{"formula": "amorphous InGaZnO4", "case": "O atom (neighbours Ga at 1.85 Å (which has 5 O), In at 2.08 Å (4 O), In at 2.10 Å (6 O); 3.79 Å from the defect) at an O vacancy (charge 0; the missing O was bonded to 3 In and 1 Ga; nearest metals In at 1.9 Å, In at 2.0 Å, In at 2.5 Å, Ga at 2.5 Å and Ga at 2.9 Å), 1 eV broadening, energy scale calibrated to ZnO's measured peak", "xc": "r2SCAN with half a core hole", "remark": "such values missed their lab check; a learned potential made the glass", "O K-edge XANES onset energy at σ = 0.25 Mb [eV]": 532.22, "centre of gravity of the oxygen K-edge X-ray absorption spectrum over 528–548 eV [eV]": 538.99, "O K-edge XAS peak position (1st of 3 peaks) [eV]": 534.5, "O K-edge absorption peak energy (2nd of 3 peaks) [eV]": 539.8, "energy of the 3rd of 3 absorption maxima at the oxygen K edge [eV]": 542.4}